Simulation summary

With PBEsol, we obtain for Al₅As₄Sb in I-4, #82 (-1.6% uniaxial strain parallel to [001]) (remark: without LO-TO splitting) a highest zone-center phonon frequency of 350 cm-1.

Calculations on HgSiS in Pmn2₁, #31 with PBEsol (remark: without LO-TO splitting) yield a highest zone-center phonon frequency of 370 cm-1.

With r²SCAN, we obtain for Ca₄SeTe₃ in R3m, #160 (remark: without LO-TO splitting) a highest zone-center phonon frequency of 235 cm-1.

Calculations on SrBaS₂O₈ in R-3, #148 with HSE06 (remark: without LO-TO splitting) yield a highest zone-center phonon frequency of 1198 cm-1.

With r²SCAN, we obtain for CaMgAsO4F in C2/c (at 8 GPa) (remark: without LO-TO splitting) a highest zone-center phonon frequency of 902 cm-1.

Calculations on Zn₂Mg₂S₃Se in P3m1, #156 with PBEsol (remark: without LO-TO splitting) yield a highest zone-center phonon frequency of 384 cm-1.

Calculations on CoZr₃ in Cmcm, #63 (strained +0.75% in shear between [010] and [001]) with r²SCAN (remark: without LO-TO splitting) yield a highest zone-center phonon frequency of 217 cm-1.

With HISS+SOC, we obtain for HgP₂ in P6₃/mmc, #194 (remark: doubtful: it relaxed to a cell whose proportions differ from the given one's by over 8%; without LO-TO splitting) a highest zone-center phonon frequency of 566 cm-1.